DFT results

rev-vdW-DF2 gives an As-on-S substitution (next to 3 Bi) in Bi3S3SbTe3 (Cm, no. 8) (1 in 9) (remark: doubtful: it includes the strain energy of another functional's geometry) a ΔE_sub of 1.24 eV.